{"formula": "monoclinic hafnia", "sg": "P2_1/c", "case": "complex formed by Sc on the Hf site and Ta on the Hf site, charge +1, spin 1/2, about C1 symmetry", "xc": "DD-PBE0 on HSE06 geometries", "total hafnium spin population [electrons]": -0.03, "total oxygen spin population [electrons]": 1.04, "total scandium spin population [electrons]": -0.01, "total tantalum spin population [electrons]": 0.00}